Calculated properties

Q: What does r2SCAN+rVV10 give for cubic SrF₂ (111) with a fcc Cu (110) overlayer?
A: The shortest nearest-neighbour distance across the interface is 2.12 angstrom and the potential step due to the interface dipole is 1.34 eV.

Task: estimate the r2SCAN+rVV10 result for orthorhombic BeSiN₂ (010) with an orthorhombic GeSe (100) overlayer, coincidence cell 3.
Answer: W_sep 0.728 J/m2, shortest nearest-neighbour distance across the interface 1.96 angstrom and potential step due to the interface dipole -0.0951 eV

Task: estimate the r2SCAN+rVV10 with HSE06 band edges result for monolayer MoSSe (S side down) in contact with Mg (0001) (remark: this method failed a lab check: a barrier's change between two contacts, against spectra).
Answer: electron Schottky barrier 0.275 eV and hole Schottky barrier 1.67 eV

Q: What does r2SCAN+rVV10 give for P4/nmm CaHBr(001) on Fd-3m Si(100)?
A: The W_sep is 0.310 J/m2, the shortest nearest-neighbour distance across the interface is 3.63 angstrom and the potential step due to the interface dipole is 0.0758 eV.

Task: estimate the r²SCAN result for CuGeAs₂ (#122).
Answer: shear elastic modulus 20 GPa and Young's modulus 54 GPa

Task: estimate the r2SCAN+rVV10 result for orthorhombic Cd₂GeAs₄ (100) with a fcc Cu (100) overlayer, coincidence cell 3.
Answer: shortest nearest-neighbour distance across the interface 2.30 angstrom and potential step due to the interface dipole -0.233 eV

Task: estimate the r2SCAN+rVV10 result for cubic ZnTe (100) with a SnSe (010) (Cmcm) overlayer.
Answer: W_sep 0.468 J/m2, shortest nearest-neighbour distance across the interface 2.59 angstrom and potential step due to the interface dipole -0.706 eV

Task: estimate the r2SCAN+rVV10 result for cubic VN (100) with a cubic NbO (100) overlayer.
Answer: W_sep 4.13 J/m2, shortest nearest-neighbour distance across the interface 2.07 angstrom and contact potential difference (CPD) -0.783 eV

Q: What does r2SCAN+rVV10 give for Pm-3m NdZn(100) on Pnma NiGe(001)?
A: The W_sep is 2.83 J/m2, the shortest nearest-neighbour distance across the interface is 2.74 angstrom and the contact potential difference (CPD) is -1.62 eV.

Q: What does a dielectric-dependent hybrid with spin–orbit coupling give for the LaScO₃/YScO₃ heterojunction, pseudomorphic on LaScO₃(001) (remark: this method failed a lab check: barrier for electrons)?
A: The conduction band discontinuity ΔE_c (positive if higher in the second layer) is 0.223 eV.

Q: What does r2SCAN+rVV10 give for hexagonal AlN (101̄0) with a hexagonal Ru₂B₃ (101̄0) overlayer (remark: this method failed a lab check: work of separation)?
A: The W_sep is 3.02 J/m2.

Task: estimate the r2SCAN+rVV10 result for I4/mcm CoSn2(110) on Pnma PdGe(101).
Answer: W_sep 2.02 J/m2, shortest nearest-neighbour distance across the interface 2.29 angstrom and contact potential difference (CPD) -0.392 eV